Relaxed structures from a DFT study of the reaction O-H* + B(NMe2)3 → O-B(NMe2)2* + HNMe2 (first ligand exchange) on hydroxylated α-Al2O3(0001), with 15.3 bridging OH per nm²

They can include metastable forms, forms that only their symmetry keeps from distorting, and reference structures, such as a clean host or a free molecule. Many lattices were held, and may come from another functional. Learned potentials proposed many of the starting structures, and made any amorphous part.

A slab (49 Al, 1 B, 6 C, 39 H, 3 N and 84 O atoms), relaxed in r2SCAN+rVV10 with the first 35 atoms held:
182
Lattice="12.5758 0 0 -6.2879 10.891 0 0 0 25" pbc="T T F"
Al 0.001 0 6
Al 8.085 1.556 6
Al 3.594 3.112 6
Al -0.897 4.668 6
Al 7.187 6.224 6
Al 2.696 7.78 6
Al -1.796 9.335 6
O 11.002 0.59 6.137
O 1.299 1.069 6.137
O 3.871 1.453 6.137
O 6.511 2.146 6.137
O 9.383 2.625 6.137
O -0.621 3.009 6.137
O 2.019 3.702 6.137
O 4.892 4.181 6.137
O 7.464 4.565 6.137
O -2.472 5.258 6.137
O 0.401 5.737 6.137
O 2.972 6.121 6.137
O 5.612 6.814 6.137
O -4.091 7.293 6.137
O -1.519 7.677 6.137
O 1.121 8.369 6.137
O 3.994 8.848 6.137
O 6.565 9.233 6.137
O -3.37 9.925 6.137
O -0.498 10.404 6.137
O 2.074 10.788 6.137
Al 5.39 1.038 7.002
Al 0.899 2.594 7.002
Al 8.984 4.149 7.002
Al 4.492 5.705 7.002
Al 0.001 7.261 7.002
Al -4.49 8.817 7.002
Al 3.594 10.373 7.002
Al 2.695 0.519 7.279
Al 10.78 2.075 7.279
Al 6.289 3.631 7.277
Al 1.798 5.187 7.279
Al -2.694 6.742 7.279
Al 5.39 8.299 7.279
Al 0.899 9.854 7.277
O 4.275 0.067 8.278
O 6.787 0.559 8.275
O 9.6 0.932 8.277
O -0.215 1.622 8.28
O 2.296 2.115 8.277
O 5.107 2.488 8.277
O 7.87 3.178 8.278
O 10.381 3.671 8.277
O 0.616 4.044 8.277
O 3.377 4.734 8.278
O 5.889 5.227 8.277
O 8.701 5.6 8.277
O -1.114 6.29 8.28
O 1.398 6.782 8.275
O 4.209 7.155 8.277
O 6.97 7.846 8.28
O -3.094 8.338 8.277
O -0.284 8.711 8.275
O 2.479 9.402 8.277
O 4.992 9.895 8.276
O -4.774 10.267 8.278
Al 8.086 1.555 9.148
Al 3.594 3.111 9.149
Al 7.188 6.222 9.15
Al 2.696 7.779 9.147
Al -1.795 9.334 9.148
Al -0.895 4.666 9.151
Al -6.287 10.89 9.151
Al 5.387 1.039 9.605
Al 0.897 2.595 9.608
Al 8.983 4.151 9.606
Al 4.488 5.707 9.607
Al -0.002 7.26 9.606
Al -4.495 8.818 9.608
Al 3.591 10.373 9.606
O 8.359 0.123 10.456
O 11.187 0.476 10.467
O 1.112 0.964 10.464
O 3.869 1.678 10.459
O 6.696 2.033 10.461
O 9.197 2.52 10.462
O -0.622 3.233 10.461
O 2.205 3.59 10.465
O 4.705 4.075 10.459
O 7.464 4.789 10.455
O -2.286 5.145 10.465
O 0.214 5.63 10.463
O 2.969 6.345 10.457
O 5.795 6.701 10.469
O 8.298 7.187 10.463
O -1.52 7.902 10.461
O 1.303 8.258 10.457
O 3.806 8.745 10.458
O 6.563 9.456 10.464
O -3.187 9.813 10.464
O -0.687 10.3 10.458
Al 2.696 0.519 11.382
Al 10.782 2.073 11.383
Al 6.291 3.628 11.375
Al 1.8 5.187 11.391
Al -2.693 6.74 11.382
Al 5.385 8.296 11.391
Al 0.897 9.852 11.375
Al 12.555 0.019 11.72
Al 8.064 1.575 11.715
Al 3.574 3.132 11.715
Al -0.918 4.687 11.719
Al 7.166 6.242 11.715
Al 2.67 7.798 11.71
Al -1.822 9.357 11.714
O 6.939 0.442 12.603
H 4.824 0.604 12.639
O 9.606 1.097 12.56
O -0.423 1.542 12.625
O 2.452 1.999 12.609
H 0.331 2.159 12.645
O 5.116 2.654 12.56
O 7.664 3.096 12.622
O -2.041 3.554 12.608
H 8.421 3.709 12.642
O 0.625 4.209 12.565
O 3.174 4.653 12.621
O 6.049 5.099 12.598
H 3.919 5.281 12.632
O 8.708 5.766 12.562
O -1.32 6.212 12.621
O 1.548 6.668 12.594
H -0.564 6.826 12.638
O 4.205 7.343 12.57
O 6.767 7.761 12.629
O -2.942 8.221 12.606
H 7.525 8.373 12.646
O -0.282 8.888 12.569
O 2.265 9.323 12.607
O 5.153 9.776 12.62
H 3.016 9.941 12.631
O -4.765 10.437 12.566
O -2.218 10.878 12.623
H 7.351 0.15 13.421
H 2.864 1.705 13.426
H -1.635 3.261 13.429
H 6.466 4.789 13.407
H -2.532 7.933 13.427
H 5.582 9.457 13.42
H 9.772 1.356 13.467
H 5.286 2.916 13.465
H 0.815 4.464 13.469
H 8.873 6.035 13.467
H 1.897 6.453 13.467
H 4.288 7.641 13.482
H -0.134 9.224 13.455
H -4.603 10.711 13.47
H 5.629 6.424 14.716
H 4.061 5.618 14.786
H 0.094 6.011 14.856
H 3.761 9.904 14.893
H 0.316 7.747 15.015
H 2.272 10.829 15.078
C 4.783 6.187 15.372
C 0.437 6.8 15.539
C 2.995 10.194 15.612
H 1.992 4.498 15.686
H 5.935 8.626 15.825
N 1.824 6.605 15.91
N 4.196 7.415 15.878
B 2.783 7.681 15.983
H 5.16 5.549 16.189
N 2.33 9.036 16.158
H -0.237 6.781 16.411
H 0.382 9.856 16.367
H 3.452 10.825 16.392
C 2.056 5.283 16.456
C 5.193 8.236 16.538
H 3.038 5.222 16.922
C 1.185 9.39 16.963
H 4.727 9.073 17.055
H 1.305 5.051 17.226
H 5.745 7.643 17.281
H 0.776 8.512 17.462
H 1.469 10.116 17.74

A slab (49 Al, 1 B, 4 C, 32 H, 2 N and 84 O atoms), relaxed in r2SCAN+rVV10 with the first 35 atoms held:
172
Lattice="12.5758 0 0 -6.2879 10.891 0 0 0 25" pbc="T T F"
Al 0.001 0 6
Al 8.085 1.556 6
Al 3.594 3.112 6
Al -0.897 4.668 6
Al 7.187 6.224 6
Al 2.696 7.78 6
Al -1.796 9.335 6
O 11.002 0.59 6.137
O 1.299 1.069 6.137
O 3.871 1.453 6.137
O 6.511 2.146 6.137
O 9.383 2.625 6.137
O -0.621 3.009 6.137
O 2.019 3.702 6.137
O 4.892 4.181 6.137
O 7.464 4.565 6.137
O -2.472 5.258 6.137
O 0.401 5.737 6.137
O 2.972 6.121 6.137
O 5.612 6.814 6.137
O -4.091 7.293 6.137
O -1.519 7.677 6.137
O 1.121 8.369 6.137
O 3.994 8.848 6.137
O 6.565 9.233 6.137
O -3.37 9.925 6.137
O -0.498 10.404 6.137
O 2.074 10.789 6.137
Al 5.391 1.038 7.002
Al 0.899 2.594 7.002
Al 8.984 4.149 7.002
Al 4.492 5.705 7.002
Al 0.001 7.261 7.002
Al -4.491 8.817 7.002
Al 3.594 10.373 7.002
Al 2.696 0.519 7.276
Al 10.78 2.075 7.277
Al 6.289 3.631 7.277
Al 1.797 5.189 7.281
Al -2.693 6.742 7.277
Al 5.388 8.299 7.282
Al 0.901 9.854 7.278
O 4.28 0.064 8.277
O 6.789 0.561 8.275
O 9.6 0.934 8.274
O -0.213 1.621 8.275
O 2.298 2.112 8.27
O 5.107 2.488 8.275
O 7.868 3.181 8.279
O 10.379 3.673 8.271
O 0.618 4.045 8.275
O 3.375 4.738 8.286
O 5.887 5.226 8.274
O 8.697 5.6 8.275
O -1.11 6.289 8.277
O 1.405 6.784 8.284
O 4.199 7.15 8.295
O 6.969 7.847 8.275
O -3.091 8.338 8.272
O -0.276 8.71 8.278
O 2.475 9.403 8.285
O 4.99 9.894 8.275
O -4.771 10.267 8.274
Al 0.003 -0.001 9.149
Al 8.09 1.557 9.147
Al 3.593 3.108 9.141
Al -0.895 4.664 9.145
Al 7.181 6.225 9.14
Al -1.79 9.33 9.145
Al 2.691 7.788 9.18
Al 5.395 1.033 9.602
Al 0.895 2.59 9.603
Al 8.981 4.155 9.603
Al 4.477 5.71 9.616
Al 0.008 7.257 9.608
Al -4.489 8.823 9.599
Al 3.593 10.375 9.61
O -0.628 3.235 10.437
O 8.305 7.188 10.445
O 6.572 9.469 10.446
O 8.361 0.134 10.451
O 11.189 0.487 10.46
O 1.118 0.964 10.458
O 3.875 1.663 10.453
O 6.695 2.038 10.458
O 9.191 2.529 10.46
O 2.214 3.568 10.45
O 4.705 4.073 10.46
O 7.458 4.797 10.464
O -2.283 5.149 10.453
O 0.232 5.643 10.47
O 2.949 6.325 10.529
O 5.798 6.706 10.459
O -1.516 7.902 10.452
O 1.308 8.229 10.496
O 3.803 8.739 10.459
O -3.177 9.808 10.459
O -0.674 10.293 10.46
Al 2.701 0.499 11.381
Al 10.779 2.086 11.377
Al 6.286 3.634 11.365
Al 1.799 5.132 11.414
Al -2.691 6.74 11.365
Al 5.402 8.335 11.372
Al 0.915 9.85 11.369
Al -0.012 0.046 11.723
Al 8.057 1.589 11.717
Al 3.572 3.083 11.7
Al -0.899 4.69 11.706
Al 7.179 6.267 11.696
Al -1.803 9.348 11.711
Al 2.694 7.767 11.788
O 5.128 2.661 12.545
O 0.629 4.227 12.527
O 6.938 0.446 12.604
H 4.843 0.581 12.637
O 9.598 1.126 12.564
O -0.418 1.572 12.613
O 2.454 1.969 12.598
H 0.317 2.214 12.634
O 7.644 3.126 12.615
O -2.042 3.573 12.593
H 8.405 3.735 12.638
O 3.174 4.587 12.619
H 3.987 5.106 12.609
O 5.998 5.17 12.611
O 8.701 5.769 12.558
O -1.316 6.231 12.587
H -0.6 6.89 12.587
O 4.286 7.445 12.584
O 6.794 7.788 12.593
O -2.939 8.222 12.591
H 7.546 8.405 12.622
O -0.261 8.861 12.565
O 2.283 9.354 12.565
O 5.143 9.819 12.576
H 3.039 9.968 12.592
O -4.761 10.43 12.556
O -2.205 10.863 12.621
H 4.696 6.648 12.928
O 1.703 6.706 12.921
H 7.353 0.149 13.419
H 2.837 1.696 13.435
H -1.628 3.285 13.412
H 6.393 4.866 13.435
H -2.558 7.945 13.428
H 5.444 9.455 13.413
H 9.773 1.393 13.467
H 5.319 2.843 13.464
H 0.8 4.582 13.464
H 8.854 6.059 13.458
H -0.091 9.131 13.469
H -4.601 10.681 13.466
H 3.611 8.53 14.227
B 1.645 6.561 14.284
N 1.011 5.293 14.833
H -0.988 5.938 14.832
H 2.904 4.453 15.139
H -0.763 4.218 15.16
C 3.106 8.543 15.181
C -0.347 5.222 15.344
N 2.146 7.456 15.287
H 2.627 9.522 15.327
H 1.547 3.361 15.444
C 1.899 4.397 15.559
H 3.856 8.425 15.977
H -0.409 5.382 16.433
H 1.943 4.616 16.638
C 1.764 7.327 16.684
H 0.959 6.616 16.828
H 1.425 8.3 17.065
H 2.619 7.022 17.305

A slab (49 Al, 1 B, 4 C, 32 H, 2 N and 84 O atoms), relaxed in r2SCAN+rVV10 with the first 35 atoms held:
172
Lattice="12.5758 0 0 -6.2879 10.891 0 0 0 25" pbc="T T F"
Al 0.001 0 6
Al 8.085 1.556 6
Al 3.594 3.112 6
Al -0.897 4.668 6
Al 7.187 6.224 6
Al 2.696 7.78 6
Al -1.796 9.335 6
O 11.002 0.59 6.137
O 1.299 1.069 6.137
O 3.871 1.453 6.137
O 6.511 2.146 6.137
O 9.383 2.625 6.137
O -0.621 3.009 6.137
O 2.019 3.702 6.137
O 4.892 4.181 6.137
O 7.464 4.565 6.137
O -2.472 5.258 6.137
O 0.401 5.737 6.137
O 2.972 6.121 6.137
O 5.612 6.814 6.137
O -4.091 7.293 6.137
O -1.519 7.677 6.137
O 1.121 8.369 6.137
O 3.994 8.848 6.137
O 6.565 9.233 6.137
O -3.37 9.925 6.137
O -0.498 10.404 6.137
O 2.074 10.789 6.137
Al 5.391 1.038 7.002
Al 0.899 2.594 7.002
Al 8.984 4.149 7.002
Al 4.492 5.705 7.002
Al 0.001 7.261 7.002
Al -4.491 8.817 7.002
Al 3.594 10.373 7.002
Al 2.696 0.519 7.276
Al 10.78 2.075 7.277
Al 6.289 3.632 7.278
Al 1.797 5.189 7.28
Al -2.695 6.742 7.277
Al 5.389 8.298 7.282
Al 0.9 9.854 7.279
O 4.278 0.066 8.277
O 6.788 0.561 8.275
O 9.601 0.932 8.273
O -0.214 1.62 8.275
O 2.298 2.112 8.271
O 5.108 2.487 8.274
O 7.87 3.18 8.276
O 10.38 3.673 8.27
O 0.618 4.045 8.275
O 3.375 4.738 8.286
O 5.888 5.226 8.272
O 8.699 5.601 8.275
O -1.112 6.291 8.276
O 1.401 6.787 8.282
O 4.2 7.149 8.293
O 6.97 7.847 8.276
O -3.092 8.339 8.274
O -0.278 8.712 8.281
O 2.475 9.4 8.287
O 4.99 9.892 8.276
O -4.772 10.267 8.275
Al 8.091 1.557 9.145
Al 3.596 3.107 9.142
Al -0.896 4.666 9.143
Al 7.183 6.222 9.146
Al -1.795 9.334 9.146
Al -6.286 10.887 9.149
Al 2.69 7.782 9.179
Al 5.395 1.038 9.602
Al 0.894 2.588 9.6
Al 8.983 4.155 9.603
Al 4.48 5.709 9.618
Al 0.001 7.263 9.607
Al -4.491 8.819 9.604
Al 3.593 10.369 9.607
O 8.36 0.131 10.448
O -0.628 3.235 10.436
O 2.214 3.568 10.448
O 11.188 0.481 10.46
O 1.115 0.962 10.458
O 3.878 1.671 10.456
O 6.697 2.039 10.46
O 9.198 2.526 10.457
O 4.71 4.074 10.458
O 7.465 4.792 10.457
O -2.283 5.15 10.455
O 0.226 5.65 10.462
O 2.935 6.333 10.514
O 5.805 6.701 10.452
O 8.301 7.189 10.456
O -1.519 7.906 10.458
O 1.3 8.233 10.506
O 3.802 8.733 10.461
O 6.568 9.461 10.453
O -3.181 9.813 10.46
O -0.68 10.298 10.458
Al 2.7 0.513 11.379
Al 10.785 2.083 11.374
Al 6.295 3.635 11.378
Al 1.794 5.125 11.38
Al -2.694 6.744 11.374
Al 5.4 8.308 11.376
Al 0.903 9.859 11.367
Al -0.016 0.031 11.719
Al 8.064 1.584 11.71
Al 3.588 3.113 11.706
Al -0.91 4.695 11.704
Al 7.168 6.252 11.712
Al -1.811 9.354 11.713
Al 2.676 7.78 11.789
O 0.622 4.253 12.515
O 4.271 7.333 12.51
H 3.045 10.003 12.536
O 6.936 0.451 12.597
H 4.831 0.599 12.641
O 9.606 1.112 12.557
O -0.415 1.561 12.613
O 2.457 1.994 12.595
H 0.329 2.192 12.63
O 5.125 2.657 12.563
O 7.667 3.105 12.62
O -2.034 3.564 12.6
H 8.424 3.718 12.638
O 3.184 4.638 12.598
O 6.046 5.117 12.607
H 3.933 5.259 12.594
O 8.71 5.769 12.556
O -1.323 6.223 12.607
H -0.592 6.865 12.632
O 6.777 7.774 12.616
O -2.942 8.227 12.599
H 7.532 8.388 12.641
O -0.267 8.877 12.573
O 2.293 9.382 12.558
O 5.14 9.797 12.584
O -4.762 10.438 12.558
O -2.211 10.874 12.622
O 1.721 6.747 12.979
H 7.347 0.166 13.418
H 2.844 1.704 13.426
H -1.605 3.276 13.411
H 0.744 4.645 13.445
H 6.463 4.818 13.421
H 4.49 7.285 13.439
H -2.554 7.939 13.43
H 5.466 9.486 13.432
H 9.77 1.389 13.459
H 5.287 2.927 13.467
H 8.882 6.027 13.462
H -0.131 9.193 13.468
H -4.599 10.691 13.467
B 1.963 6.364 14.269
H 3.002 8.895 14.308
N 1.133 5.218 14.818
H 2.616 3.749 14.879
H 0.967 3.141 15.062
H -0.444 6.576 15.083
N 2.828 7.009 15.222
C 3.313 8.378 15.209
C 1.648 3.961 15.336
H 4.412 8.414 15.3
H -0.842 4.908 15.48
C -0.048 5.666 15.539
H 2.913 8.924 16.078
H 1.746 3.954 16.432
H 3.203 5.332 16.466
C 3.098 6.411 16.523
H 0.154 5.858 16.606
H 4.045 6.806 16.905
H 2.324 6.652 17.268

A slab (49 Al, 1 B, 4 C, 32 H, 2 N and 84 O atoms), relaxed in r2SCAN+rVV10 with the first 35 atoms held:
172
Lattice="12.5758 0 0 -6.2879 10.891 0 0 0 25" pbc="T T F"
Al 0.001 0 6
Al 8.085 1.556 6
Al 3.594 3.112 6
Al -0.897 4.668 6
Al 7.187 6.224 6
Al 2.696 7.78 6
Al -1.796 9.335 6
O 11.002 0.59 6.137
O 1.299 1.069 6.137
O 3.871 1.453 6.137
O 6.511 2.146 6.137
O 9.383 2.625 6.137
O -0.621 3.009 6.137
O 2.019 3.702 6.137
O 4.892 4.181 6.137
O 7.464 4.565 6.137
O -2.472 5.258 6.137
O 0.401 5.737 6.137
O 2.972 6.121 6.137
O 5.612 6.814 6.137
O -4.091 7.293 6.137
O -1.519 7.677 6.137
O 1.121 8.369 6.137
O 3.994 8.848 6.137
O 6.565 9.233 6.137
O -3.37 9.925 6.137
O -0.498 10.404 6.137
O 2.074 10.789 6.137
Al 5.391 1.038 7.002
Al 0.899 2.594 7.002
Al 8.984 4.149 7.002
Al 4.492 5.705 7.002
Al 0.001 7.261 7.002
Al -4.491 8.817 7.002
Al 3.594 10.373 7.002
Al 2.696 0.519 7.276
Al 10.78 2.075 7.277
Al 6.289 3.631 7.277
Al 1.797 5.189 7.281
Al -2.694 6.742 7.277
Al 5.388 8.299 7.282
Al 0.901 9.854 7.278
O 4.28 0.065 8.277
O 6.788 0.562 8.274
O 9.6 0.934 8.274
O -0.213 1.621 8.275
O 2.298 2.113 8.271
O 5.107 2.488 8.276
O 7.868 3.181 8.279
O 10.379 3.672 8.271
O 0.618 4.045 8.274
O 3.375 4.738 8.286
O 5.887 5.225 8.274
O 8.697 5.599 8.276
O -1.111 6.289 8.277
O 1.404 6.785 8.284
O 4.199 7.15 8.295
O 6.97 7.847 8.274
O -3.091 8.338 8.272
O -0.276 8.71 8.279
O 2.475 9.402 8.285
O 4.991 9.894 8.275
O -4.77 10.268 8.273
Al 8.09 1.556 9.147
Al 3.593 3.109 9.142
Al -0.896 4.665 9.144
Al 7.181 6.224 9.14
Al -1.79 9.331 9.145
Al -6.285 10.89 9.149
Al 2.691 7.787 9.181
Al 5.394 1.034 9.602
Al 0.894 2.59 9.602
Al 8.98 4.154 9.603
Al 4.477 5.711 9.616
Al 0.007 7.258 9.608
Al -4.488 8.822 9.599
Al 3.594 10.375 9.609
O 8.358 0.133 10.448
O -0.628 3.235 10.438
O 8.307 7.187 10.445
O 6.574 9.469 10.444
O 11.191 0.486 10.458
O 1.119 0.964 10.459
O 3.875 1.665 10.454
O 6.694 2.039 10.46
O 9.191 2.527 10.461
O 2.21 3.569 10.453
O 4.704 4.075 10.462
O 7.458 4.796 10.465
O -2.284 5.148 10.453
O 0.229 5.645 10.467
O 2.947 6.325 10.528
O 5.802 6.705 10.456
O -1.515 7.902 10.453
O 1.308 8.229 10.498
O 3.804 8.74 10.459
O -3.176 9.809 10.458
O -0.675 10.295 10.459
Al 2.702 0.501 11.382
Al 10.78 2.084 11.375
Al 6.286 3.635 11.369
Al 1.795 5.133 11.41
Al -2.69 6.74 11.367
Al 5.406 8.334 11.369
Al 0.913 9.85 11.367
Al -0.009 0.045 11.723
Al 8.056 1.589 11.717
Al 3.572 3.086 11.701
Al -0.907 4.69 11.704
Al 7.18 6.266 11.698
Al -1.804 9.348 11.711
Al 2.699 7.77 11.789
O 5.126 2.663 12.549
O 0.619 4.247 12.535
O 6.937 0.446 12.603
H 4.842 0.584 12.638
O 9.601 1.114 12.55
O -0.418 1.57 12.615
O 2.45 1.974 12.596
H 0.318 2.21 12.642
O 7.645 3.124 12.617
O -2.044 3.568 12.594
H 8.408 3.73 12.641
O 3.173 4.593 12.618
H 3.981 5.12 12.601
O 6.001 5.17 12.615
O 8.703 5.767 12.558
O -1.322 6.225 12.592
H -0.599 6.875 12.606
O 4.293 7.445 12.57
O 6.798 7.789 12.592
O -2.939 8.223 12.593
H 7.553 8.402 12.62
O -0.261 8.864 12.567
O 2.289 9.365 12.562
O 5.147 9.818 12.577
H 3.037 9.989 12.559
O -4.758 10.431 12.553
O -2.205 10.865 12.621
O 1.725 6.725 12.941
H 4.698 6.666 12.958
H 7.352 0.149 13.419
H 2.823 1.702 13.439
H -1.633 3.269 13.411
H 6.398 4.873 13.441
H -2.556 7.939 13.427
H 5.447 9.445 13.41
H 9.796 1.305 13.468
H 5.309 2.86 13.468
H 0.719 4.66 13.459
H 8.868 6.046 13.459
H -0.101 9.155 13.467
H -4.59 10.664 13.467
H 3.508 8.684 14.166
B 1.75 6.524 14.299
N 0.966 5.339 14.832
H 2.638 4.096 14.956
H -1.052 4.785 15.127
H -0.753 6.518 15.084
C 3.298 8.445 15.193
H 1.095 3.288 15.258
N 2.39 7.316 15.308
C 1.664 4.213 15.435
C -0.34 5.567 15.427
H 4.244 8.21 15.704
H 2.87 9.327 15.691
H 1.802 4.315 16.522
H -0.309 5.575 16.528
C 2.242 7.016 16.724
H 1.473 6.28 16.917
H 3.189 6.65 17.148
H 1.981 7.931 17.273

A slab (49 Al, 1 B, 4 C, 32 H, 2 N and 84 O atoms), relaxed in r2SCAN+rVV10 with the first 35 atoms held:
172
Lattice="12.5758 0 0 -6.2879 10.891 0 0 0 25" pbc="T T F"
Al 0.001 0 6
Al 8.085 1.556 6
Al 3.594 3.112 6
Al -0.897 4.668 6
Al 7.187 6.224 6
Al 2.696 7.78 6
Al -1.796 9.335 6
O 11.002 0.59 6.137
O 1.299 1.069 6.137
O 3.871 1.453 6.137
O 6.511 2.146 6.137
O 9.383 2.625 6.137
O -0.621 3.009 6.137
O 2.019 3.702 6.137
O 4.892 4.181 6.137
O 7.464 4.565 6.137
O -2.472 5.258 6.137
O 0.401 5.737 6.137
O 2.972 6.121 6.137
O 5.612 6.814 6.137
O -4.091 7.293 6.137
O -1.519 7.677 6.137
O 1.121 8.369 6.137
O 3.994 8.848 6.137
O 6.565 9.233 6.137
O -3.37 9.925 6.137
O -0.498 10.404 6.137
O 2.074 10.788 6.137
Al 5.39 1.038 7.002
Al 0.899 2.594 7.002
Al 8.984 4.149 7.002
Al 4.492 5.705 7.002
Al 0.001 7.261 7.002
Al -4.49 8.817 7.002
Al 3.594 10.373 7.002
Al 2.696 0.519 7.276
Al 10.78 2.075 7.278
Al 6.289 3.631 7.278
Al 1.797 5.189 7.281
Al -2.694 6.742 7.277
Al 5.388 8.3 7.282
Al 0.9 9.854 7.278
O 4.28 0.064 8.277
O 6.788 0.561 8.275
O 9.6 0.935 8.274
O -0.213 1.622 8.275
O 2.299 2.112 8.27
O 5.107 2.488 8.275
O 7.868 3.182 8.28
O 10.379 3.673 8.271
O 0.618 4.045 8.275
O 3.376 4.738 8.286
O 5.887 5.226 8.275
O 8.697 5.6 8.276
O -1.11 6.289 8.278
O 1.405 6.784 8.284
O 4.2 7.15 8.295
O 6.969 7.847 8.276
O -3.091 8.338 8.272
O -0.276 8.71 8.279
O 2.476 9.403 8.284
O 4.99 9.895 8.275
O -4.771 10.267 8.274
Al 8.09 1.557 9.148
Al 3.593 3.108 9.141
Al -0.896 4.663 9.146
Al 7.181 6.225 9.14
Al -1.791 9.33 9.145
Al 0.002 0 9.15
Al 2.691 7.787 9.179
Al 5.394 1.033 9.602
Al 0.895 2.59 9.603
Al 8.981 4.155 9.604
Al 4.477 5.71 9.616
Al 0.007 7.256 9.608
Al -4.49 8.823 9.6
Al 3.593 10.375 9.61
O -0.628 3.235 10.438
O 2.214 3.569 10.449
O 8.304 7.188 10.446
O 6.571 9.469 10.446
O 8.36 0.134 10.45
O 11.189 0.488 10.46
O 1.119 0.964 10.459
O 3.875 1.662 10.454
O 6.695 2.038 10.459
O 9.191 2.529 10.462
O 4.705 4.073 10.461
O 7.458 4.797 10.465
O -2.283 5.148 10.455
O 0.231 5.643 10.471
O 2.95 6.325 10.528
O 5.797 6.706 10.461
O -1.516 7.901 10.452
O 1.308 8.229 10.493
O 3.802 8.74 10.459
O -3.177 9.807 10.459
O -0.675 10.293 10.46
Al 2.701 0.499 11.382
Al 10.779 2.086 11.379
Al 6.286 3.634 11.366
Al 1.8 5.133 11.414
Al -2.692 6.74 11.366
Al 5.4 8.335 11.373
Al 0.915 9.85 11.368
Al -0.012 0.046 11.723
Al 8.057 1.589 11.718
Al 3.571 3.082 11.7
Al -0.897 4.69 11.708
Al 7.178 6.267 11.697
Al -1.803 9.348 11.712
Al 2.692 7.767 11.785
O 5.127 2.661 12.546
O 0.632 4.221 12.525
O 6.938 0.446 12.603
H 4.843 0.581 12.638
O 9.599 1.122 12.56
O -0.419 1.571 12.615
O 2.453 1.968 12.599
H 0.315 2.214 12.637
O 7.644 3.126 12.616
O -2.042 3.575 12.593
H 8.406 3.734 12.64
O 3.174 4.585 12.62
H 3.989 5.101 12.611
O 5.997 5.17 12.614
O 8.7 5.77 12.56
O -1.315 6.232 12.588
H -0.601 6.893 12.585
O 4.282 7.446 12.587
O 6.793 7.788 12.594
O -2.939 8.222 12.592
H 7.545 8.405 12.622
O -0.261 8.86 12.563
O 2.282 9.353 12.562
O 5.142 9.819 12.577
H 3.04 9.965 12.588
O -4.761 10.429 12.556
O -2.205 10.863 12.622
H 4.693 6.644 12.921
O 1.695 6.699 12.909
H 7.349 0.148 13.42
H 2.836 1.697 13.437
H -1.64 3.291 13.419
H 6.396 4.865 13.436
H -2.558 7.946 13.43
H 5.444 9.454 13.413
H 9.785 1.356 13.47
H 5.312 2.847 13.467
H 0.825 4.559 13.463
H 8.85 6.065 13.459
H -0.087 9.122 13.469
H -4.599 10.676 13.467
H 3.607 8.517 14.241
B 1.622 6.565 14.272
N 1.034 5.28 14.835
H -1.008 5.764 14.755
H -0.651 4.09 15.202
H 2.971 4.568 15.195
C 3.068 8.557 15.175
C -0.326 5.135 15.327
N 2.088 7.486 15.267
H 2.6 9.546 15.284
H 1.68 3.397 15.49
C 1.962 4.454 15.595
H 3.786 8.442 16.001
H -0.429 5.358 16.402
H 1.971 4.692 16.67
C 1.654 7.387 16.651
H 0.845 6.677 16.779
H 1.299 8.367 16.998
H 2.484 7.097 17.311
